{"compound": "clean amorphous Al₂O₃", "system": "surface Al atom (bonded to 2 O, and to F and C of the adsorbate; 0.1 Å above the adsorbate-free surface's top heavy atom) beside reacted CF2 (split into CF (on Al and O) and F (on Al)), surface concentration Γ = 0.90 nm⁻²", "method": "r²SCAN+rVV10", "remark": "one small patch, and a learned potential made the glass; other products may be lower", "minimum Al–O bond length [Å]": 1.70, "maximum Al–O bond length [Å]": 1.80, "length of the Al-F bond to the adsorbed species [Å]": 1.66, "length of the Al-C bond to the adsorbed species [Å]": 2.04}